DFT results

USi<sub>3</sub> in No. 221 was studied in DFT (PBE), where its net magnetization equals 0.00 μB per atom.
Within r2SCAN meta-GGA, Sr<sub>5</sub>Ca<sub>3</sub>Si<sub>4</sub> in No. 6 is found to have a net magnetization of 0.00 μB per atom.
Within r2SCAN meta-GGA, K2PtC2 in P-3m1 is found to have a net magnetization of 0.00 μB per atom.
Within r2SCAN meta-GGA, Ta<sub>6</sub>PtSn in No. 200 (remark: the magnetic order is undecided) is found to have a net magnetization of 0.09 μB per atom.
Ba<sub>2</sub>Mg<sub>3</sub>SiAs<sub>2</sub> in No. 194 was studied in r²SCAN+rVV10, where its net magnetization equals 0.00 μB per atom.
Within DFT (PBEsol), CsCl-type CoAl is found to have a net magnetization of 0.00 μB per atom.
Within r2SCAN meta-GGA, KNa(NO<sub>2</sub>)<sub>2</sub> in No. 25 is found to have a net magnetization of 0.00 μB per atom.
KHgScSe<sub>3</sub> in No. 11 was studied in r²SCAN+rVV10, where its net magnetization equals 0.00 μB per atom.